DFT results

HSE06 hybrid DFT run on V3Mo3B4 [C2, no. 5], Mn_{V} (12-fold site), on 1 of 9 sublattice sites finished: density of states within about 0.4 eV of the Fermi level = 0.256 states/eV per atom, spin polarisation near the Fermi level = 16.10 %, net spin moment of the cell = 4.746 μB, largest spin moment on one atom = 3.481 μB